{"compound": "Ti4CoO8", "space_group": "C2/m", "method": "PBEsol", "magnetic moment per atom [μ_B/atom]": 0.08}
{"compound": "Mn6SiC2F6", "space_group": "P-31m", "method": "HSE06", "magnetic moment per atom [μ_B/atom]": 1.60}
{"compound": "CoPd", "space_group": "Pmma", "system": "at 20 GPa", "method": "HSE06", "magnetic moment per atom [μ_B/atom]": 1.26, "observed": "CoPd (phase not stated) at ambient pressure: saturation moment per atom = 1.16 μB"}
{"compound": "BeMn3Te4", "space_group": "P-4m2", "method": "PBEsol+SOC", "remark": "not the ground state", "magnetic moment per atom [μ_B/atom]": 1.86}
{"compound": "tetragonal Al2PdIr2FeTi2", "space_group": "P-4m2, no. 115", "method": "PBEsol+SOC", "magnetic moment per atom [μ_B/atom]": 0.07}
{"compound": "monoclinic NbTiVS6", "space_group": "Cm, no. 8", "system": "under uniaxial strain of -0.75% in the [010] direction", "method": "HSE06+D3(BJ)", "magnetic moment per atom [μ_B/atom]": 0.22}
{"compound": "tetragonal InPt2Cr", "space_group": "P4/mmm, no. 123", "system": "under biaxial strain of +1.2% in the (001) plane", "method": "MN15-L", "magnetic moment per atom [μ_B/atom]": 0.00}
{"compound": "fluorite AmO2", "system": "under biaxial strain of +2.25% in the (001) plane", "method": "r²SCAN", "magnetic moment per atom [μ_B/atom]": 1.67}
{"compound": "CoCu", "space_group": "Pm-3m", "method": "r²SCAN", "magnetic moment per atom [μ_B/atom]": 0.90}
{"compound": "tetragonal SnAgMn2S4", "space_group": "I-42m, no. 121", "method": "vdW-DF-C09", "magnetic moment per atom [μ_B/atom]": 0.00}
{"compound": "tetragonal Ni3Pt4Os", "space_group": "I4/mmm, no. 139", "method": "BEEF-vdW", "magnetic moment per atom [μ_B/atom]": 0.33}
{"compound": "cubic CoCr", "space_group": "Pm-3m, no. 221", "system": "lattice parameters set to CrAl values", "method": "r²SCAN", "magnetic moment per atom [μ_B/atom]": 0.78}
{"compound": "Sr2FeTaO6", "space_group": "P4/mmm", "method": "vdW-DF-cx", "magnetic moment per atom [μ_B/atom]": 0.36}
{"compound": "hexagonal FeMn", "space_group": "P6mm, no. 183", "method": "HISS", "magnetic moment per atom [μ_B/atom]": 3.40}
{"compound": "rhombohedral Cr2MnSiSe6", "space_group": "R3, no. 146", "system": "+2% (0001) biaxial strain, out-of-plane dimension fixed", "method": "MS-PBEl", "magnetic moment per atom [μ_B/atom]": 1.10}
{"compound": "monoclinic FeCaOTe", "space_group": "P2_1/m, no. 11", "system": "under biaxial strain of +1% in the (001) plane", "method": "B3PW91", "magnetic moment per atom [μ_B/atom]": 0.00}
{"compound": "cubic Co4IrTi", "space_group": "F-43m, no. 216", "system": "under uniaxial strain of +1.2% in the [001] direction", "method": "PBEsol", "magnetic moment per atom [μ_B/atom]": 0.99}
{"compound": "monoclinic MnAgNaTe2", "space_group": "Cm, no. 8", "method": "mBJ", "magnetic moment per atom [μ_B/atom]": 0.00}
{"compound": "MnTe", "space_group": "P63/mmc", "system": "-2% biaxial strain in the (0001) plane", "method": "r²SCAN", "magnetic moment per atom [μ_B/atom]": 0.00}
{"compound": "VPd6Au2", "space_group": "C2/m", "system": "+4.5% shear strain between [001] and [010]", "method": "PBEsol", "magnetic moment per atom [μ_B/atom]": 0.09}
{"compound": "rhombohedral CuSiO3", "space_group": "R3c, no. 161", "method": "BLYP+D3(BJ)", "magnetic moment per atom [μ_B/atom]": 0.20}
{"compound": "ScIrCoGe", "space_group": "F-43m", "method": "SCAN", "magnetic moment per atom [μ_B/atom]": 0.26}
{"compound": "orthorhombic PtNp", "space_group": "Cmcm, no. 63", "system": "under biaxial strain of +2% in the (001) plane", "method": "LDA", "magnetic moment per atom [μ_B/atom]": 1.91}
{"compound": "monoclinic MnAg2F6", "space_group": "C2/m, no. 12", "method": "PBEsol", "magnetic moment per atom [μ_B/atom]": 0.33}
{"compound": "trigonal CoScBaO6", "space_group": "P312, no. 149", "system": "lattice parameters set to BaScIrO6 values", "method": "BEEF-vdW", "magnetic moment per atom [μ_B/atom]": 0.44}
{"compound": "cubic NiSr2O4", "space_group": "Fd-3m, no. 227", "method": "optB88-vdW", "magnetic moment per atom [μ_B/atom]": 0.57}
{"compound": "L12 Pt3V", "system": "under biaxial strain of +2% in the (001) plane", "method": "r²SCAN-L", "magnetic moment per atom [μ_B/atom]": 0.33, "observed": "unstrained Pt3V (Cu3Au type, Pm-3m): saturation moment per atom = 0.0253 μB (atomically ordered)"}
{"compound": "MoMn2Ga", "space_group": "Fm-3m", "method": "WC", "remark": "doubtful", "magnetic moment per atom [μ_B/atom]": 1.17}
{"compound": "Ni2GeO4", "space_group": "Fd-3m", "system": "-1.5% uniaxial strain along [110]", "method": "LDA+SOC", "magnetic moment per atom [μ_B/atom]": 0.57}
{"compound": "orthorhombic Pt14CrV", "space_group": "Imm2, no. 44", "method": "r²SCAN", "magnetic moment per atom [μ_B/atom]": 0.24}
{"compound": "tetragonal Fe3YPb2O8", "space_group": "P4/mmm, no. 123", "system": "lattice parameters set to Ba2YFe3O8 values", "method": "HSE06", "magnetic moment per atom [μ_B/atom]": 1.07}
{"compound": "tetragonal SnPt6Co", "space_group": "P4/mmm, no. 123", "system": "+2% (001) biaxial strain, out-of-plane dimension fixed", "method": "PBEsol", "magnetic moment per atom [μ_B/atom]": 0.46}